We ran DFT-r2SCAN on rhombohedral Sc$_2$In$_2$N (R$\bar{3}$m) and found that its volume per atom is 19 Å³/atom. We ran DFT-r2SCAN on monoclinic ZnSnP$_4$O$_{12}$ (C2/c) and found that its ΔH$_f$ is -2.1 eV/atom.